DFT results

Task: estimate the PBEsol result for BaPbNb$_2$O$_6$ (barium lead niobium oxide) in P4/mmm, #123.
Answer: bulk elastic modulus 191 GPa